{"formula": "SiOCH, modeled as methylated amorphous SiO2 with 2.8 Si-CH3 and 1.4 OH per nm²", "case": "reaction O-H* + Ir(MeCp)(chd) → O-Ir(chd)* + MeCpH (Ir(MeCp)(chd) = (1,3-cyclohexadiene)(methylcyclopentadienyl)iridium), supercell area 1.45 nm², p_gas = 10 Pa", "xc": "transition-state theory on ωB97M-V//r2SCAN+rVV10", "remark": "r2SCAN+rVV10 missed its lab check on sticking probabilities; one patch of a glass that a learned potential made; the slab may have a lower form", "log10 of the net rate per site in s⁻¹ at 150 °C, ignoring competing reactions": -14.1, "log10 of the net rate per site in s⁻¹ at 250 °C, ignoring competing reactions": -10.9, "log10 of the net rate per site in s⁻¹ at 350 °C, ignoring competing reactions": -9.1, "log10 of the net rate per site in s⁻¹ at 450 °C, ignoring competing reactions": -7.9}
{"formula": "clean β-Mo2N-type tetragonal W2N(001)", "case": "reaction MoO2Cl2 → MoO2Cl* + Cl* at a full inhibitor layer of (dimethylamino)trimethylsilane (bound by SiMe3(NMe2) → SiC5H14N* + ½ H2; 2.0 per nm²), supercell area 1.46 nm², p_gas = 10 Pa", "xc": "transition-state theory on optB88-vdW//r2SCAN+rVV10", "remark": "not checked against measurements; from a constrained structure, not a true saddle; its electronic state is in doubt; the product can fall back, so it assumes a further step that takes 1 s; the slab has a lower form; with estimated vibrations", "log10 of the net rate per site in s⁻¹ at 250 °C, ignoring competing reactions": -0.8, "log10 of the net rate per site in s⁻¹ at 400 °C, ignoring competing reactions": -0.5, "log10 of the net rate per site in s⁻¹ at 550 °C, ignoring competing reactions": -0.2}